Compound & Case & Theory & Remark & Infrared band strength per cell for out-of-plane polarisation [km/mol] \\
\hline
amorphous SiO2 with 4.1 Si-CH3 per nm² & band of the umbrella of CH3 bonded to Si (6 modes per cell), simulation cell of 1.5 nm² & GGA-PBEsol & not checked against measurements; one small patch, and a learned potential made the glass & 63 \\